Within LAK on r²SCAN geometries, an O atom (bonded to 1 In, 1 Ga and 2 Zn; 2.89 Å from the defect) at interstitial H (charge -1; as H on metal; nearest metals Zn at 1.6 Å, Zn at 1.7 Å, In at 2.3 Å, Ga at 3.3 Å and Zn at 3.5 Å) in InGaZnO4 in a low-density amorphous state at 5.53 g/cm³ (remark: such values missed their lab check; a learned potential made the glass; usually not the lowest form at this charge; the sign means little, as η is near 1) is found to have a C_Q (e²qQ/h) of ¹⁷O of 1.59 MHz.